Computed values

Compound & System & Method & Remark & Quadrupole coupling C_Q of ¹⁷O [MHz] \\
\hline
reduced-density amorphous InGaZnO4 (ρ = 5.24 g cm⁻³) & O atom (bonded to 1 Ga and 2 Zn; 3.02 Å from the defect) at an O vacancy (charge +2; the missing O was bonded to 2 Ga and 1 Zn; nearest metals Ga at 2.3 Å, Ga at 2.8 Å, Zn at 3.4 Å and In at 4.0 Å) & HSE06 on r²SCAN geometries & such values missed their lab check; a learned potential made the glass & 4.85 \\